SOGGA11 predicts that a neutral germanium vacancy in hexagonal Ge2 P1 Ti3 Zr3 (space group P-62m) (27-site supercell, all Δμ = 0 relative to the elemental phases) (remark: doubtful: it includes the strain energy of another functional's geometry) has a defect formation energy of 4.1 eV.